Calculations on the (11-20) surface of InGaAlSb3 (space group P3m1) (6.6 Å film) with SCAN (remark: doubtful: it includes the strain energy of another functional's geometry) yield a surface formation energy of 0.57 J m-2. With PBEsol, we obtain for the (001) facet of trirutile-type magnesium tantalate (18.4-Å-thick slab) a surface formation energy of 2.25 J m-2. With PET-OMat-S (machine-learned potential), we obtain for the (010) facet of BaZn₂As₂ (space group Pnma, #62) (8.4-Å-thick slab) a surface formation energy of 0.51 J m-2. Calculations on the (101) facet of cupric oxide (CuO) (space group P4₂/mmc, #131) (7.6-Å-thick slab) with PBE (remark: doubtful: it includes the strain energy of another functional's geometry) yield a surface formation energy of 0.87 J m-2. With r²SCAN, we obtain for the (100) facet of zirconium silicon selenide (ZrSiSe) (space group P4/nmm, #129) (7.2-Å-thick slab) a surface formation energy of 1.56 J m-2. With LAK, we obtain for the (112̄0) facet of CsInO₂ (space group P6₃/mmc, #194) (6.8-Å-thick slab) (remark: doubtful: it includes the strain energy of another functional's geometry) a surface formation energy of 0.40 J m-2. Calculations on the (100) facet of hafnium titanate (HfTiO₄) (space group C2/m, #12) (15.4-Å-thick slab) with MACE-MPA-0+D3(BJ) (machine-learned potential) yield a surface formation energy of 1.16 J m-2. Calculations on the (112̄0) facet of 1T-nickel ditelluride (space group P3̄m1, #164) (9.6-Å-thick slab) with PBEsol yield a surface formation energy of 0.72 J m-2. With PET-OMat-S (machine-learned potential), we obtain for the (100) surface of rutile VO2 (space group P42/mnm) (4.5 Å film) a surface formation energy of 1.01 J m-2. Calculations on the (010) facet of TiVSi₄ (space group Amm2, #38) (8.7-Å-thick slab) with PBEsol (remark: doubtful: it includes the strain energy of another functional's geometry) yield a surface formation energy of 2.02 J m-2. Calculations on the (100) surface of BaFe2S4 (space group I4/m) (7.3 Å film) with LDA (remark: doubtful) yield a surface formation energy of 0.43 J m-2. With SevenNet-0 (machine-learned potential), we obtain for the (112̄0) facet of Zn₃GeO₄ (space group R3m, #160) (6.8-Å-thick slab) a surface formation energy of 0.39 J m-2. Calculations on the (001) facet of ε-dititanium nitride (space group P4₂/mnm, #136) (7.5-Å-thick slab) with PET-MAD-S 1.6 (machine-learned potential) yield a surface formation energy of 2.94 J m-2. With SevenNet-0 (machine-learned potential), we obtain for the (11-20) surface of InAlO3 (space group R3c) (5.2 Å film) a surface formation energy of 0.98 J m-2. With MACE-MPA-0 (machine-learned potential), we obtain for the (010) facet of InGa₂P₃ (space group Imm2, #44) (5.9-Å-thick slab) a surface formation energy of 0.67 J m-2. With PET-OMAD-S (machine-learned potential), we obtain for the (010) surface of In2GaSb3 (space group Imm2) (20.3 Å film) a surface formation energy of 0.44 J m-2. Calculations on the (100) facet of In₂GaTe₃ (space group Immm, #71) (6.5-Å-thick slab) with PBE yield a surface formation energy of 0.33 J m-2. With MS2, we obtain for the (001) facet of hafnia (HfO₂) (space group Pbca, #61) (5.0-Å-thick slab) (remark: doubtful: it includes the strain energy of another functional's geometry) a surface formation energy of 1.70 J m-2. Calculations on the (112̄0) facet of InAlPAs (space group R3m, #160) (6.1-Å-thick slab) with PET-MAD-S 1.6 (machine-learned potential) yield a surface formation energy of 0.77 J m-2. With LDA, we obtain for the (110) surface of L10 NiCu (space group P4/mmm) (13.8 Å film) a surface formation energy of 2.52 J m-2. With SevenNet-l3i5 (machine-learned potential), we obtain for the (110) facet of IrCuAl₂ (space group Cmme, #67) (6.5-Å-thick slab) a surface formation energy of 1.25 J m-2. With r²SCAN, we obtain for the (101̄0) facet of Ta₂ZrN₃ (space group P6̄2m, #189) (18.3-Å-thick slab) a surface formation energy of 3.03 J m-2. With PET-OMAD-S (machine-learned potential), we obtain for the (112̄0) facet of zinc silicon nitride (ZnSiN₂) (space group R3m, #160) (9.3-Å-thick slab) a surface formation energy of 1.15 J m-2. Calculations on the (100) facet of KAgSb₂S₄ (space group C2, #5) (13.6-Å-thick slab) with PBEsol yield a surface formation energy of 0.09 J m-2.